With DD-PBE0 on HSE06 geometries, we obtain for Ca on Sn's site in rutile SnO2 [P42/mnm] (charge -1, spin 1/2, about Cs symmetry, nucleus: Sn with 6 O at 1.99 to 2.12 Å, 2.12 Å from the atom with the most spin) (remark: the isotropic part lacks core polarization) an isotropic ¹¹⁹Sn hyperfine coupling constant A_iso of 137 MHz and an axial component b of the tin-119 hyperfine tensor (A∥ = A_iso + 2b) of 4.95 MHz.